At the a collision-limit estimate on r²SCAN-D4//PBE0-D3(BJ) level, the gas-phase reaction [InEtCl2]2 → 2 InEtCl2 (remark: not checked against measurements) shows a log10 of an upper bound on the high-pressure rate constant in s⁻¹ at 200 °C of 4.6, a log10 of an upper bound on the high-pressure rate constant in s⁻¹ at 300 °C of 7.3 and a log10 of an upper bound on the high-pressure rate constant in s⁻¹ at 400 °C of 9.2.
According to a collision-limit estimate on ωB97M-V//PBE0-D3(BJ), the gas-phase reaction Si(iBu)4 → Si(iBu)3 + iBu (remark: not checked against measurements) has a log10 of an upper bound on the high-pressure rate constant in s⁻¹ at 200 °C of -19.9, a log10 of an upper bound on the high-pressure rate constant in s⁻¹ at 300 °C of -12.5 and a log10 of an upper bound on the high-pressure rate constant in s⁻¹ at 400 °C of -7.4.
According to a collision-limit estimate on PBE0-D3(BJ), the gas-phase reaction SnMe2(NMe2)2 → SnMe(NMe2)2 + Me (remark: not checked against measurements) has a log10 of an upper bound on the high-pressure rate constant in s⁻¹ at 200 °C of -10.1, a log10 of an upper bound on the high-pressure rate constant in s⁻¹ at 300 °C of -5.1 and a log10 of an upper bound on the high-pressure rate constant in s⁻¹ at 400 °C of -1.6.
According to a collision-limit estimate on PBE0-D3(BJ), the gas-phase reaction InMe2(OMe) → InMe(OMe) + Me (remark: not checked against measurements) has a log10 of an upper bound on the high-pressure rate constant in s⁻¹ at 200 °C of -9.1, a log10 of an upper bound on the high-pressure rate constant in s⁻¹ at 300 °C of -4.3 and a log10 of an upper bound on the high-pressure rate constant in s⁻¹ at 400 °C of -0.9.
According to a collision-limit estimate on CCSD(T)//PBE0-D3(BJ), the gas-phase reaction BiH2(OEt) → BiH2 + OEt (remark: not checked against measurements) has a log10 of an upper bound on the high-pressure rate constant in s⁻¹ at 200 °C of -7.1, a log10 of an upper bound on the high-pressure rate constant in s⁻¹ at 300 °C of -2.6 and a log10 of an upper bound on the high-pressure rate constant in s⁻¹ at 400 °C of 0.6.
According to a collision-limit estimate on ωB97M(2)//PBE0-D3(BJ), the gas-phase reaction AlMe2(OtBu) → AlMe(OtBu) + Me (remark: not checked against measurements) has a log10 of an upper bound on the high-pressure rate constant in s⁻¹ at 200 °C of -20.5, a log10 of an upper bound on the high-pressure rate constant in s⁻¹ at 300 °C of -13.7 and a log10 of an upper bound on the high-pressure rate constant in s⁻¹ at 400 °C of -9.0.
According to a collision-limit estimate on ωB97M(2)//PBE0-D3(BJ), the gas-phase reaction InMe2Et → InMe2 + Et (remark: not checked against measurements) has a log10 of an upper bound on the high-pressure rate constant in s⁻¹ at 200 °C of -8.6, a log10 of an upper bound on the high-pressure rate constant in s⁻¹ at 300 °C of -3.8 and a log10 of an upper bound on the high-pressure rate constant in s⁻¹ at 400 °C of -0.4.
At the a collision-limit estimate on r²SCAN-D4//PBE0-D3(BJ) level, the gas-phase reaction P(NMe2) → P + NMe2 (remark: not checked against measurements) shows a log10 of an upper bound on the high-pressure rate constant in s⁻¹ at 200 °C of -11.8, a log10 of an upper bound on the high-pressure rate constant in s⁻¹ at 300 °C of -6.7 and a log10 of an upper bound on the high-pressure rate constant in s⁻¹ at 400 °C of -3.2.
At the a collision-limit estimate on r²SCAN-D4//PBE0-D3(BJ) level, the gas-phase reaction VCl3(SMe) → VCl3 + SMe (remark: not checked against measurements) shows a log10 of an upper bound on the high-pressure rate constant in s⁻¹ at 200 °C of -9.4, a log10 of an upper bound on the high-pressure rate constant in s⁻¹ at 300 °C of -4.6 and a log10 of an upper bound on the high-pressure rate constant in s⁻¹ at 400 °C of -1.1.
At the a collision-limit estimate on ωB97M-V//PBE0-D3(BJ) level, the gas-phase reaction SeEtCl → SeCl + Et (remark: not checked against measurements) shows a log10 of an upper bound on the high-pressure rate constant in s⁻¹ at 200 °C of -9.4, a log10 of an upper bound on the high-pressure rate constant in s⁻¹ at 300 °C of -4.6 and a log10 of an upper bound on the high-pressure rate constant in s⁻¹ at 400 °C of -1.1.
At the a collision-limit estimate on PBE0-D3(BJ) level, the gas-phase reaction InCl2(NHMe) → InCl2 + NHMe (remark: not checked against measurements) shows a log10 of an upper bound on the high-pressure rate constant in s⁻¹ at 200 °C of -7.6, a log10 of an upper bound on the high-pressure rate constant in s⁻¹ at 300 °C of -3.0 and a log10 of an upper bound on the high-pressure rate constant in s⁻¹ at 400 °C of 0.2.
According to a collision-limit estimate on CCSD(T)//PBE0-D3(BJ), the gas-phase reaction GeF4(PMe3) → GeF4 + PMe3 (remark: not checked against measurements) has a log10 of an upper bound on the high-pressure rate constant in s⁻¹ at 200 °C of 10.5, a log10 of an upper bound on the high-pressure rate constant in s⁻¹ at 300 °C of 11.8 and a log10 of an upper bound on the high-pressure rate constant in s⁻¹ at 400 °C of 12.7.